Q: What does MGGAC give for a W_Mo center in beta-Mn-type Mo₃Al₂C (1 in 12)?
A: The average DOS within approximately ±0.4 eV of the Fermi level is 0.607 states/eV per atom.

Q: What does HSEsol give for Ba₂Pt₈As (Cm)?
A: The average DOS within approximately ±0.4 eV of the Fermi level is 0.371 states/eV per atom.

Q: What does HSE06 give for MgIn₄GaO₈ (R3m)?
A: The average DOS within approximately ±0.4 eV of the Fermi level is 0.079 states/eV per atom.

Task: estimate the HSE06 result for a Nb_Ti center (next to 9 Pd and 5 Ti) in Ti₃Pd₅ (P4/mmm) (1 in 12) (remark: doubtful: this method may have relaxed the cell to another structure than the given one).
Answer: average DOS within approximately ±0.4 eV of the Fermi level 0.474 states/eV per atom

Task: estimate the HISS result for a neutral V_Ca center (13-fold site) in Ca₉In₄N (P1̄) (28-atom cell).
Answer: average DOS within approximately ±0.4 eV of the Fermi level 0.474 states/eV per atom

Task: estimate the PBEsol result for a Pb_Al center (next to 6 Al and 6 Mn) in MnAl₂ (Cmcm) (1 in 24) (remark: not the ground state).
Answer: average DOS within approximately ±0.4 eV of the Fermi level 0.539 states/eV per atom, electron spin polarization in an energy window around EF -30.28 %, total magnetic moment per cell 19.24 Bohr magnetons and maximum site-projected spin moment 1.844 Bohr magnetons

Q: What does PBEsol give for a neutral Fe_Mn center in Ti₂MnFe (Fm3̄m) (32-atom cell)?
A: The average DOS within approximately ±0.4 eV of the Fermi level is 0.778 states/eV per atom, the electron spin polarization in an energy window around EF is -19.59 %, the total magnetic moment per cell is 2.619 Bohr magnetons and the maximum site-projected spin moment is 0.348 Bohr magnetons.

Q: What does r2SCAN+D3(BJ)-ATM give for a S_O center in Y₂BiO₂ (I4/mmm) (1 in 10)?
A: The average DOS within approximately ±0.4 eV of the Fermi level is 0.130 states/eV per atom.

Task: estimate the LDA result for USbS (P4/nmm).
Answer: average DOS within approximately ±0.4 eV of the Fermi level 1.843 states/eV per atom, electron spin polarization in an energy window around EF 71.25 % and maximum site-projected spin moment 1.929 Bohr magnetons

Task: estimate the HSE06 result for a Pt_Pd center (next to 8 Pd, 1 Ru and 5 Ti) in Ti₃RuPd₄ (P4/mmm) (1 in 16).
Answer: average DOS within approximately ±0.4 eV of the Fermi level 0.339 states/eV per atom

Q: What does r2SCAN+D3(BJ) give for a neutral Zn interstitial in ZnIn5Te8 (C2) (28-atom cell) (remark: doubtful: a reported test of magnetic order or of stability may not show what is said of it)?
A: The average DOS within approximately ±0.4 eV of the Fermi level is 0.106 states/eV per atom.

Q: What does r2SCAN+rVV10 give for an Ir_Pt center (site 2 of 4) in Sc₂NbPt₉ (P4/mmm) (1 in 18)?
A: The average DOS within approximately ±0.4 eV of the Fermi level is 0.418 states/eV per atom.